Simulation summary

When a 6-atom Pt cluster on the β-Si$_3$N$_4$(10-10) surface terminated by 4.5 NH$_2$ and 4.5 NH per nm² (lowest form found, unreacted with the surface) is calculated with r2SCAN+rVV10 (remark: this method missed its lab check; a lower flat form between the capping groups may have been missed; rests on an intact structure that is metastable against reacting with the surface; the flat form isn't level), the energy per atom relative to the bulk metal is 1.75 eV, the binding energy per atom against free atoms (positive if bound) is 4.36 eV, the energy to split into adsorbed clusters of 4 and 2 atoms is 2.74 eV and the energy to split into adsorbed clusters of 3 and 3 atoms is 2.30 eV.

When a 6-atom Re cluster on monolayer MoS2 (lowest form found, unreacted with the surface) is calculated with rev-vdW-DF2 (remark: the same calculation in r2SCAN+rVV10 missed its lab check), the energy per atom relative to the bulk metal is 2.99 eV and the binding energy per atom against free atoms (positive if bound) is 5.09 eV.

We ran RPBE on a 5-atom Pd cluster on TiN(111) terminated by a complete O layer at the positions of the next N layer (lowest form found, unreacted with the surface) (remark: the same calculation in r2SCAN+rVV10 missed its lab check; this method wrongly makes the bulk metal magnetic; an idealized termination) and found that its energy per atom relative to the bulk metal is 1.44 eV.

When Co_3 cluster on the clean RuAl(110) surface (lowest form found, unreacted with the surface) is calculated with r2SCAN+rVV10 (remark: this method missed its lab check; the program warned about an electronic state; the slab's magnetism may be an artefact; the reference is hcp Co, though this method puts fcc lower), the energy per atom relative to the bulk metal is 0.74 eV.

We ran PBEsol on Fe_2/ML-MoTe$_2$ (ML = monolayer) (lowest form found, unreacted with the surface) (remark: the same calculation in r2SCAN+rVV10 missed its lab check; an atom lies within the surface; rests on an intact structure that is metastable against reacting with the surface) and found that its energy per atom relative to the bulk metal is 2.42 eV and its binding energy per atom against free atoms (positive if bound) is 3.24 eV.

We ran r2SCAN+rVV10 on 3-atom Zn cluster on the unpassivated (001) surface of β-Mo$_2$N-type tetragonal W$_2$N (lowest form found, unreacted with the surface) (remark: this method missed its lab check; the slab's magnetism may be an artefact; the surface is metastable, as it has a lower form) and found that its energy per atom relative to the bulk metal is -0.38 eV and its binding energy per atom against free atoms (positive if bound) is 2.06 eV.

We ran rev-vdW-DF2 on the m-HfO$_2$(-111)-supported Nb_5 cluster (bare support) (lowest form found, unreacted with the surface) (remark: the same calculation in r2SCAN+rVV10 missed its lab check) and found that its energy per atom relative to the bulk metal is 1.92 eV and its energy to split into adsorbed clusters of 3 and 2 atoms is 2.83 eV.

When a 2-atom Mg cluster on bare GaN(10-10) (lowest form found, unreacted with the surface) is calculated with rev-vdW-DF2 (remark: the same calculation in r2SCAN+rVV10 missed its lab check), the energy per atom relative to the bulk metal is -0.14 eV and the binding energy per atom against free atoms (positive if bound) is 1.52 eV.